At the LDA level, the monoclinic Na₃Pb₂ (110) surface [C2/m] (5.1 Å film) shows a surface energy per unit area of 0.37 J m-2. According to SevenNet-l3i5 (machine-learned potential), the (11-20) surface of BiSb [R3m] (13.3 Å film) has a surface energy per unit area of 0.30 J m-2. At the PBE level, the tetragonal ordered Sn₀.₅Ge₀.₅O₂ (110) surface [I4₁md] (7.0 Å film) shows a surface energy per unit area of 0.82 J m-2. According to PET-MAD-S 1.6 (machine-learned potential), the fcc Zr (111) surface (5.1 Å film) has a surface energy per unit area of 1.56 J m-2. When Zr (α (hcp), P63/mmc) is measured, the mean surface energy is 1.9 J/m². At the PBEsol level, the orthorhombic LaSn₂ (100) surface [Cmmm] (4.5 Å film) shows a surface energy per unit area of 0.95 J m-2. According to rev-vdW-DF2, the AsGa (110) surface (8.0 Å film) (remark: doubtful: it includes the strain energy of another functional's geometry) has a surface energy per unit area of 0.73 J m-2. In the lab, the (110) surface of AsGa (F-43m) shows a surface energy of 0.76 J/m² (single crystal, (110) face, double cantilever beam). According to PET-MAD-S 1.6 (machine-learned potential), the (11-20) surface of δ′-NbN [P63/mmc] (4.5 Å film) has a surface energy per unit area of 2.66 J m-2. At the PBEsol level, the trigonal ordered Mg₀.₂₅Cd₀.₇₅Se₀.₅Te₀.₅ (112̄0) surface [P3m1] (4.5 Å film) (remark: doubtful: it includes the strain energy of another functional's geometry) shows a surface energy per unit area of 0.32 J m-2. According to MS2, the chalcopyrite CuInSe₂ (110) surface (4.1 Å film) (remark: doubtful: it includes the strain energy of another functional's geometry) has a surface energy per unit area of 0.32 J m-2. According to PBE, the orthorhombic C₃NbTa₂ (010) surface [Immm] (8.9 Å film) (remark: doubtful: it includes the strain energy of another functional's geometry) has a surface energy per unit area of 1.55 J m-2. According to PET-OMAD-S (machine-learned potential), the trigonal Hg₂MgS₂Se (112̄0) surface [P3m1] (8.4 Å film) has a surface energy per unit area of 0.29 J m-2. At the PET-OMAD-S (machine-learned potential) level, the hexagonal GePdTi (101̄0) surface [P6̄2m] (3.8 Å film) shows a surface energy per unit area of 1.86 J m-2. At the PBE+D3 level, the cubic Na₂S (111) surface (11.3 Å film) (remark: doubtful: it includes the strain energy of another functional's geometry) shows a surface energy per unit area of 0.45 J m-2. At the PBEsol level, the (11-20) surface of Li2TaNbO6 [R-3] (7.7 Å film) shows a surface energy per unit area of 1.24 J m-2. At the PBE level, the (11-20) surface of TaSiC2 [R3m] (9.6 Å film) (remark: doubtful: it includes the strain energy of another functional's geometry) shows a surface energy per unit area of 1.85 J m-2. According to PBE, the rhombohedral ordered CdS₀.₂Te₀.₈ (112̄0) surface [R3m] (4.6 Å film) has a surface energy per unit area of 0.15 J m-2.